Computed values

HSE06 on r2SCAN geometries predicts that a Ga atom (bonded to 4 O; 2.94 Å from the defect) at interstitial H (charge -1; as a hydroxyl; nearest metals Zn at 2.3 Å, Ga at 2.5 Å, Zn at 2.8 Å, Ga at 2.9 Å and Ga at 3.2 Å) in glassy InGaZnO$_4$ (remark: such values missed their lab check; a learned potential made the glass; it may ionize in a larger cell; metals trap two of the electrons, and in HSE06 such forms are almost never as stable as charge +1; includes a lasting rearrangement of the glass) has a quadrupole coupling C_Q of ⁷¹Ga of -14.1 MHz.